reaction Al(N(CH3)2)2(iPr-amd)* → Al(N(CH3)2)2* + iPr-amd* on Al-terminated Ni2Al3(10-11), iPr-amd: N,N'-diisopropylacetamidinate
functional: RPBE//rev-vdW-DF2
remark: this method puts whole depositions too far uphill
ΔE of reaction with adsorbates at infinite separation: -0.90 eV

Ir(acac)2* → Ir(acac)* + acac* on Ir(100), acac: acetylacetonate
functional: rev-vdW-DF2
remark: this method puts whole depositions too far uphill
ΔE of reaction with adsorbates at infinite separation: -0.37 eV

5-coordinated surface site of ScF$_3$ (100), ligand transfer F* + AlCl(CH3)2 → CH3* + AlFCl(CH3), which hands CH3 to a top Sc atom (originally bonded to 5 F; already with 2 CH3 in place of as many F), 1.62 nm² surface cell
functional: RPBE//r²SCAN+rVV10
remark: not checked against measurements; other bonds change too; the product has a lower form
ΔE$_r$ from isolated reactants to desorbed products: 1.81 eV
desorption energy of the volatile product: 0.90 eV

decomposition of surface-bound CH$_3$CH$_2$I to surface-bound CH$_3$CHI and H on Ru(0001) with 4.9 coadsorbed I atoms per nm², surface cell area 1.02 nm²
functional: rev-vdW-DF2
remark: not checked against measurements
ΔE of reaction with adsorbates at infinite separation: 0.37 eV

reaction Al(N(CH3)2)2(acac)* → Al(N(CH3)2)2* + acac* on Al/Cu-terminated θ-CuAl2(101), acac: acetylacetonate
functional: optB88-vdW//rev-vdW-DF2
remark: this method puts whole depositions too far uphill
ΔE of reaction with adsorbates at infinite separation: 0.55 eV

Si$_2$N$_2$O in non-crystalline form, reaction Si-O + CH3OH → Si-OCH3 + H-O of one molecule with one Si-O bond, attack at the Si of one SiO3N1 unit, 1.63 Å bond picked for low saddle-point energy, leaving O shared by 2 Si with a bridging angle of 122°
functional: r²SCAN on r²SCAN+rVV10 geometries
remark: the same calculation in r2SCAN+rVV10 missed its lab check on reaction energies; a learned potential made the glass; the attacked bond doesn't fully break
E(product) − E(empty glass) − E(free molecule): -0.05 eV

MgAl$_2$O$_4$ in non-crystalline form, reaction Mg-O + HF → Mg-F + H-O of one molecule with one Mg-O bond, lowest value found among bonds of this type
functional: r²SCAN on r²SCAN+rVV10 geometries
remark: the same calculation in r2SCAN+rVV10 missed its lab check on reaction energies; a learned potential made the glass; the search is unsure in glasses with a metal; the attacked bond doesn't fully break; includes a lasting rearrangement of the glass
E(product) − E(empty glass) − E(free molecule): -1.73 eV

scission of surface-bound Hf(NH$_2$)F$_3$ into surface-bound HfF$_3$ and NH$_2$ on the Hf/N termination of HfN(100)
functional: r²SCAN+rVV10//rev-vdW-DF2
remark: this method puts whole depositions too far uphill
ΔE of reaction with adsorbates at infinite separation: 0.84 eV

the reaction Pt(CH3)(CO)2* → Pt(CO)2* + CH3* on Pt(111)
functional: rev-vdW-DF2
remark: this method puts whole depositions too far uphill; a ligand is bound by another atom than usual
ΔE of reaction with adsorbates at infinite separation: -0.15 eV

the reaction SiIOH* → SiOH* + I* on Mo/Si-terminated tetragonal MoSi2(110)
functional: rev-vdW-DF2
remark: not checked against measurements
ΔE of reaction with adsorbates at infinite separation: -0.16 eV

hydroxylated (101) surface of α-cristobalite SiO$_2$, 4.9 OH nm⁻², all single silanols, reaction O-La(C5H5)2* + O3 → O-La(C5H5)(C5H5O3)* (oxidant's insertion; following O-H* + LaCp3 → O-La(C5H5)2* + CpH; the grafted La is bonded to two O and two OH of the surface), 1.63 nm² surface cell
functional: HSE06-D3(BJ)//r²SCAN+rVV10
remark: not checked against measurements; other bonds change too
reaction energy relative to the separated reactants: -0.84 eV

β-Si$_3$N$_4$(10$\bar{1}$0) surface with 4.5 NH$_2$ groups and 4.5 NH groups per nm², etch step (*N)2SiF2 + HCl(g) → (*N)SiClF2 + *NH (HCl breaking the Si-N back bond; once the site has reacted with 1 HF), 1.32 nm² surface cell
functional: r²SCAN+rVV10
remark: not checked against measurements; other bonds change too
ΔE$_{rxn}$ (separated reactants → product, best site found): -0.67 eV